DFT results

cubic Ti<sub>3</sub>ZnO [Pm-3m, No. 221] / r²SCAN / net magnetic moment μ: 0.00 μB/atom